Calculated properties

compound & symmetry & case & method & remark & result \\
\hline
ZrAgAl & Cmcm, #63 & (0 0 1) surface, 10.8 Å slab & HISS & - & computed energy gap 0.00 eV \\
BiInSe$_{3}$ & Pnma, #62 & (0 1 0) surface, 8.2 Å slab & HSE12s & doubtful: the step to a band edge, which was taken from another method's bands, may not hold here & EA 4.22 eV \\
Ta$_{3}$Nb$_{3}$Pt$_{2}$ & R32, #155 & (10$\bar{1}$0) surface, 4.2 Å slab & HSE & - & density of electronic states g(E) within roughly 0.2 eV on either side of the Fermi level 0.648 states/eV per atom \\
BaPdCuSb$_{2}$ & P4/nmm, #129 & (1 0 0) surface, 4.7 Å slab & TM & - & work function φ 3.46 eV \\
Mo$_{3}$S$_{2}$Se$_{3}$Te & Cm, #8 & isolated sheet, 1L & rev-vdW-DF2 & doubtful: it includes the strain energy of another functional's geometry & enthalpy of formation -0.61 eV/atom \\
Fe2Co & P-6m2 & (11-20) surface, 7.3 Å film & GGA-PBEsol & doubtful: the cells may differ in a second way, such as a distortion that only some of them made, so their differences needn't come from the stated change & surface energy 3.28 J/m2 \\
TaAu$_{5}$ & C2/m, #12 & - & EAM (force field) & doubtful: it relaxed to a cell whose proportions differ from the given one's by over 8% & bulk modulus B 147 GPa \\
RaSrBr$_{4}$ & R$\bar{3}$m, #166 & neutral Sr self-interstitial, 24-atom host supercell & MS0 & - & net spin magnetic moment per cell 2.001 μB; maximum local spin moment 0.273 μB \\
La$_{2}$GeI$_{2}$ & P$\bar{3}$m1, #164 & isolated sheet, 1L & rVV10 & - & computed smallest valence-to-conduction band gap at the same k-point 0.402 eV \\
Ge$_{2}$PtS$_{2}$Te$_{2}$ & - & neutral Pt monovacancy in a sheet, 35-atom host supercell & r²SCAN+D3(BJ)-ATM & - & valence band maximum below the vacuum level 5.96 eV \\
HfZr$_{2}$NbS$_{8}$ & C2/m, #12 & - & r²SCAN+D3(BJ) & - & mean interlayer distance 5.843 Å \\
CoPt$_{2}$Cu & I4/mmm, #139 & (1 0 0) surface, 3.8 Å slab & r²SCAN & - & net spin moment 0.75 μB per atom \\